Computed values

crystal; symmetry; theory; result; lab value
Al₂MgO₄ spinel; Fd3̄m; DFT-PBEsol; "Voigt–Reuss–Hill shear modulus 98.10 GPa; VRH-averaged elastic modulus E 251.2 GPa; second-order elastic constant C11 265.8 GPa; second-order elastic constant C12 152.7 GPa; second-order elastic constant C44 141.9 GPa"; shear modulus 108.3 GPa (spinel, 298 K), Young's modulus 275 GPa (spinel), C11 282.9 GPa (spinel, 293 K), C12 153 GPa (cubic, single crystal), C44 154.68 GPa (spinel, single crystal, 298 K, adiabatic, synthetic crystal, ultrasonic pulse-superposition)
cubic perovskite CdCsF₃; -; PBE+D3; electron effective mass 0.41 m_0; -
InAlPAs; Pmm2; GW (G0W0 from PBEsol); calculated min. direct gap 1.718 eV; -
NiAs-type SnCu; -; revPBE; "average DOS within approximately ±0.2 eV of the Fermi level 0.311 states/eV per atom; average Fermi velocity 11.85 10⁵ m/s"; -